Simulation summary

| Compound | Symmetry | Case | Functional | Phonon contribution to the basal-plane electrical resistivity at 300 K [μΩ cm] | c-axis resistivity due to electron-phonon scattering at 300 K [μΩ cm] | Electron-phonon coupling strength λ | Mean free path le of conduction electrons at 300 K [nm] |
|---|---|---|---|---|---|---|---|
| TaCuZn2 | P4/mmm | - | r2SCAN meta-GGA | 7.684 | 14.92 | 0.304 | 11.87 |
| AuRh3 | P-6m2 | - | r2SCAN meta-GGA | 23.17 | 28.55 | 0.702 | 2.600 |
| PtAgCu | I4mm | on the lattice of AuAgCu | r2SCAN meta-GGA | 4.115 | 5.482 | 0.193 | 22.66 |
| LaCu2Ga3 | P6/mmm | - | r2SCAN meta-GGA | 16.44 | 15.17 | 0.360 | 9.858 |